Simulation summary

crystal	space group	theory	remark	lowest optical-branch frequency at the BZ center (negative for an imaginary mode) [cm^-1]
Ir7Sn	Fm-3m, No. 225	GFN1-xTB (tight binding)	-	83.79
ordered Sn0.5Ge0.5	P63mc, No. 186	GFN1-xTB (tight binding)	-	27.45
CdHg3S3Se	Amm2, No. 38	PET-MAD-S 1.6 (machine-learned potential)	-	17.23
MnRuFeAl	F-43m	optPBE-vdW	not the ground state	232.3
Mg2ZnSn3O6	Cm, No. 8	MACE-MPA-0 (machine-learned potential)	-	83.62
MgCoFe2B	P4/mmm, No. 123	GGA-PBEsol	-	52.91
Au2Ge3	P63/mmc, No. 194	PET-OMAD-S (machine-learned potential)	-	11.21
Sr4Bi3SbO14	C2/m, No. 12	SevenNet-l3i5 (machine-learned potential)	-	47.28